gaseous Co(CO)(NO)(PMe3), name: carbonyl(nitrosyl)(trimethylphosphine)cobalt | ωB97X-D3(BJ) | q_Hirshfeld(Co) 0.01 e | CO ligand charge (Hirshfeld) -0.06 e | summed Hirshfeld atomic charges of the NO ligand -0.24 e | Hirshfeld charge of the P(CH3)3 ligand 0.29 e
gaseous Co(NH2)(cod), name: amido(1,5-cyclooctadiene)cobalt | ωB97X-D3(BJ) | q_Hirshfeld(Co) 0.21 e | Hirshfeld charge of the amido ligand -0.29 e | Hirshfeld charge of 1,5-cyclooctadiene (cod) 0.08 e | Hirshfeld atomic spin population of cobalt 2.03 | net spin population on the amido moiety in the Hirshfeld scheme 0.07 | Hirshfeld spin population on the 1,5-cyclooctadiene ligand -0.10